With LAK ΔSCF on r2SCAN geometries, we obtain for an O atom (bonded to 1 Nb at 2.04 Å and 3 Mo at 2.09 to 2.16 Å; bonded to the added Nb; 1.3 Å outside the electrode's outer plane) at Nb on Al's site (2.1 Å into the amorphous Al2O3 from the electrode's outer plane) in a stack of a-Al<sub>2</sub>O<sub>3</sub> between two Mo(110) contacts (6.2 extra O/nm²) (remark: atoms' shifts narrowly missed their lab check; one small model of the interface; the stack has a lower, rebuilt form; the shift's zero is unsure by a few tenths of an eV) an O 1s CLS vs. the mean BE 3–5.5 Å from the metal in defect-free a-Al<sub>2</sub>O<sub>3</sub> of -1.13 eV. Calculations on an O atom (in ClMoO2; bonded to Mo, and to Si of the surface) of reacted MoO2Cl2 (split into ClMoO2 (on Ge and Si) and Cl (on Si)) on uncovered (100) face of Si<sub>0.5</sub>Ge<sub>0.5</sub>, reconstructed into asymmetric dimers with primitive (2×2) periodicity (coverage 0.82 per nm²) with r2SCAN ΔSCF on r2SCAN+rVV10 geometries (remark: not checked against measurements; one random arrangement of the alloy; other products may be lower; less sure, as electrons probably drifted into a level that the hole pulls down) yield a ΔE<sub>B</sub>(O 1s) relative to Mo-bonded O in MoO<sub>2</sub>Cl<sub>2</sub> gas of -2.41 eV and a screening contribution to the O 1s binding energy shift with respect to O bound to Mo in gaseous MoO<sub>2</sub>Cl<sub>2</sub> of -2.08 eV. With HSE06 ΔSCF, we obtain for an O atom (bonded to 3 Al at 1.75 to 2.14 Å; 3.6 Å from the defect's centre; 1.2 Å into the amorphous Al2O3 from the interface) at interstitial H (charge -1; 0.5 Å into the amorphous Al2O3 from the interface) in a stack of non-crystalline Al<sub>2</sub>O<sub>3</sub> layer over a non-crystalline SiO<sub>2</sub> underlayer (remark: atoms' shifts narrowly missed their lab check; one small model of the interface; includes a wider rearrangement of the stack) an O 1s binding energy shift relative to the average inside the defect-free amorphous Al<sub>2</sub>O<sub>3</sub> of -0.70 eV. Calculations on an O atom (bonded to 4 Hf at 2.07 to 2.42 Å; 4.0 Å from the defect's centre; 2.9 Å into the amorphous HfO2 from the interface) at a Si dangling bond (backed by three Si) with Sb in place of the Si (charge 0; 0.3 Å into the Si from the interface) in a stack of HfO<sub>2</sub>/Si(001) with PBEsol ΔSCF on HSE06 geometries (remark: atoms' shifts narrowly missed their lab check; one small model of the interface) yield an O 1s binding energy shift relative to the average inside the defect-free amorphous HfO<sub>2</sub> of -0.08 eV, an initial-state O 1s CLS vs. the mean line of the defect-free a-HfO<sub>2</sub> interior of 0.13 eV and an O 1s final-state shift, referenced to the mean peak position in the interior of the pristine amorphous HfO<sub>2</sub> of -0.21 eV.